According to r2SCAN+rVV10, H<sub>2</sub>O adsorbed on an α-cristobalite SiO<sub>2</sub>(101) slab carrying 4.9 NH<sub>2</sub> per nm² (adsorbed as the whole molecule, 0.61 per square nanometre) (remark: not checked against measurements; the surface is metastable, as it has a lower form) has an E<sub>slab</sub>+ads − E<sub>slab</sub> − E<sub>ads</sub>,free of -0.57 eV. At the r2SCAN+rVV10//rev-vdW-DF2 level, SiH(CH<sub>3</sub>)<sub>3</sub> on Cu(111) (remark: the same calculation in rev-vdW-DF2 missed its lab check) shows a chemisorption or physisorption energy (negative if bound) of -0.70 eV and a ΔE<sub>f</sub> (vs. CH<sub>4</sub>(g), SiH<sub>4</sub>(g), H<sub>2</sub>(g)) of 0.04 eV. At the r2SCAN+rVV10//rev-vdW-DF2 level, SiClI<sub>3</sub> adsorbed on the Si-terminated (112) surface of tetragonal WSi<sub>2</sub> (remark: the same calculation in rev-vdW-DF2 missed its lab check; an adsorbate has partly split) shows a chemisorption or physisorption energy (negative if bound) of -1.05 eV and an energy of formation from HCl(g), SiH<sub>4</sub>(g), HI(g) and H<sub>2</sub>(g) of -3.91 eV. At the HSE06-D3//r2SCAN+rVV10 level, W(NtBu)2(NMe2)2 adsorbed on fluorinated α-Al2O3(0001), with 15.3 bridging F per nm² (coverage 0.73 per nm², intact) (remark: not checked against measurements) shows an E<sub>slab</sub>+ads − E<sub>slab</sub> − E<sub>ads</sub>,free of -0.91 eV. According to rev-vdW-DF2, SiF<sub>3</sub>N(CH<sub>3</sub>)<sub>2</sub> adsorbate on Si-terminated RhSi(011) with the MnP structure (lattice axes b < a < c) (remark: this method missed its lab check) has a chemisorption or physisorption energy (negative if bound) of -0.89 eV and a formation energy referenced to gas-phase CH<sub>4</sub>, NH<sub>3</sub>, SiH<sub>4</sub>, HF and H<sub>2</sub> of -3.46 eV. According to r2SCAN+rVV10, MeCHO adsorbed on Si(100)-(2×1), with one OH and one H on each dimer, and every OH on the same side of the row (adsorbed as the whole molecule, 0.85 per square nanometre) (remark: not checked against measurements; at best metastable, as a reacted form is lower in r2SCAN+rVV10) has an E<sub>slab</sub>+ads − E<sub>slab</sub> − E<sub>ads</sub>,free of -0.60 eV. At the rev-vdW-DF2 level, Si<sub>2</sub>H<sub>6</sub> on F-precovered Mo(110) (7.1 F/nm²) (lateral cell area: 1.12 nm²) (remark: this method missed its lab check on clean surfaces; the layer rearranges into a higher form than its reference, and a lower one may exist; an adsorbate has partly split; an adsorbed state may be short-lived; it may split as it lands) shows a chemisorption or physisorption energy (negative if bound) of -2.46 eV. At the rev-vdW-DF2//r2SCAN+rVV10 level, H2O2 adsorbed on bare monoclinic ZrO2(-111) (coverage 0.75 per nm², intact) (remark: at best metastable, as a reacted form is lower in r2SCAN+rVV10) shows an E<sub>slab</sub>+ads − E<sub>slab</sub> − E<sub>ads</sub>,free of -1.33 eV. At the rev-vdW-DF2//r2SCAN+rVV10 level, CO<sub>2</sub> adsorbate on an unpassivated Si<sub>0.5</sub>Ge<sub>0.5</sub>(100) substrate, p(2×2) buckled-dimer reconstruction (adsorbed as the whole molecule, 0.82 per square nanometre) (remark: the same calculation in r2SCAN+rVV10 missed its lab check; one random arrangement of the alloy) shows an E<sub>slab</sub>+ads − E<sub>slab</sub> − E<sub>ads</sub>,free of -0.53 eV. At the HSE06-D3//r2SCAN+rVV10 level, BCl3 adsorbed on bare wurtzite ZnO(10-10) (coverage 0.75 per nm², intact) (remark: not checked against measurements; at best metastable, as a reacted form is lower in r2SCAN+rVV10) shows an E<sub>slab</sub>+ads − E<sub>slab</sub> − E<sub>ads</sub>,free of -2.77 eV. At the HSE06-D3//r2SCAN+rVV10 level, SiCl4 adsorbed on a free monolayer of WSe2 (coverage 0.66 per nm², intact) (remark: not checked against measurements) shows an E<sub>slab</sub>+ads − E<sub>slab</sub> − E<sub>ads</sub>,free of -0.67 eV. At the RPBE-D3//r2SCAN+rVV10 level, AlCl3 adsorbed on zinc-blende ZnS(110), with one H2S for each top Zn, a third of them split into SH and H (adsorbed as the whole molecule, 0.82 per square nanometre) (remark: not checked against measurements; counts from the monomer, though the vapour can be largely dimers) shows an E<sub>slab</sub>+ads − E<sub>slab</sub> − E<sub>ads</sub>,free of -1.43 eV. According to rev-vdW-DF2, MoF<sub>4</sub> on the Si-terminated (110) surface of Mo<sub>5</sub>Si<sub>3</sub> (remark: this method missed its lab check) has a chemisorption or physisorption energy (negative if bound) of -2.60 eV and a formation energy with Mo(s), HF(g) and H<sub>2</sub>(g) as reference states of -2.23 eV. According to rev-vdW-DF2//r2SCAN+rVV10, atomic N adsorbed on hydroxylated monoclinic HfO2(-111), with 2.3 terminal OH, 2.3 bridging OH and 2.3 H2O per nm² (coverage 0.76 per nm²) (remark: not checked against measurements; at best metastable, as a reacted form is lower in r2SCAN+rVV10; a bond of the surface opens) has an E<sub>slab</sub>+ads − E<sub>slab</sub> − E<sub>ads</sub>,free of -1.86 eV and an E<sub>ads</sub> (vs. ½ N<sub>2</sub>) of 3.29 eV. At the RPA@PBEsol//r2SCAN+rVV10 level, atomic F adsorbed on bare θ-TaN(0001), ending in Ta (surface coverage 1.12 /nm²) (remark: not checked against measurements; the surface is metastable, as it has a lower form) shows an E<sub>slab</sub>+ads − E<sub>slab</sub> − E<sub>ads</sub>,free of -5.38 eV. At the r2SCAN+rVV10//rev-vdW-DF2 level, CO on O-precovered Ir(111) (5.8 O/nm²) (lateral cell area: 1.03 nm²) (remark: the same calculation in rev-vdW-DF2 missed its lab check on clean surfaces) shows a chemisorption or physisorption energy (negative if bound) of -2.36 eV and an adsorption energy penalty vs. the clean surface (positive = weaker binding) of 0.06 eV. At the vdW-DF2 level, ruthenocene on clean Co(0001) (adsorbed as the whole molecule, 1.19 per square nanometre) (remark: the same calculation in r2SCAN+rVV10 missed its lab check; at best metastable, as a reacted form is lower in r2SCAN+rVV10) shows an E<sub>slab</sub>+ads − E<sub>slab</sub> − E<sub>ads</sub>,free of -0.48 eV. According to RPBE//rev-vdW-DF2, MoCl<sub>5</sub> adsorbed on the Si-terminated (112) surface of tetragonal MoSi<sub>2</sub> precovered with Si at 16.9 nm⁻² (lateral cell area: 1.24 nm²) (remark: the same calculation in rev-vdW-DF2 missed its lab check on clean surfaces; the surface itself rearranges; the layer rearranges into a lower form than its reference; the layer has a lower arrangement that the search missed) has a chemisorption or physisorption energy (negative if bound) of -1.82 eV. At the r2SCAN+rVV10 level, EtCOOH adsorbed on bare RuO2(110) (adsorbed as the whole molecule, 0.85 per square nanometre) (remark: this method missed its lab check; the slab's magnetism is unchecked; the slab's magnetism is probably much exaggerated; at best metastable, as a reacted form is lower in r2SCAN+rVV10) shows an E<sub>slab</sub>+ads − E<sub>slab</sub> − E<sub>ads</sub>,free of -1.90 eV. At the optB88-vdW//rev-vdW-DF2 level, SiI<sub>2</sub> on the Si-terminated (111) surface of CoSi<sub>2</sub> (remark: the same calculation in rev-vdW-DF2 missed its lab check) shows a chemisorption or physisorption energy (negative if bound) of -2.39 eV and a ΔE<sub>f</sub> (vs. HI(g), SiH<sub>4</sub>(g), H<sub>2</sub>(g)) of -2.52 eV. According to rev-vdW-DF2, Pt(MeCp)Me3 adsorbed on Ru(0001), with a quarter layer of O in hcp hollows (2×2) (coverage 0.99 per nm², intact) (remark: not checked against measurements; partly dissociated, with a bond stretched by over 18%) has an E<sub>slab</sub>+ads − E<sub>slab</sub> − E<sub>ads</sub>,free of -1.08 eV. According to RPBE-D3//r2SCAN+rVV10, the Cr(CO)<sub>6</sub>/β-Si<sub>3</sub>N<sub>4</sub>(0001) adsorption system with site densities of 6.0 per nm² for NH<sub>2</sub> and 6.0 per nm² for NH (adsorbed as the whole molecule, 0.67 per square nanometre) (remark: not checked against measurements) has an E<sub>slab</sub>+ads − E<sub>slab</sub> − E<sub>ads</sub>,free of -0.43 eV. At the r2SCAN+rVV10 level, RuCp2 adsorbed on amorphous Si2N2O with 1.7 NH2, 3.4 OH and 3.4 NH per nm² (adsorbed as the whole molecule, 0.85 per square nanometre) (remark: not checked against measurements; one small patch, and a learned potential made the glass; the surface is metastable, as it has a lower form) shows an E<sub>slab</sub>+ads − E<sub>slab</sub> − E<sub>ads</sub>,free of -0.79 eV. According to rev-vdW-DF2, cyclic CH<sub>2</sub>CH<sub>2</sub>CH<sub>2</sub>CH<sub>2</sub>CHCH adsorbed on the Pt(111) surface (remark: this method missed its lab check) has a chemisorption or physisorption energy (negative if bound) of -1.50 eV and a formation energy w.r.t. CH<sub>4</sub>(g) + H<sub>2</sub>(g) of 3.73 eV.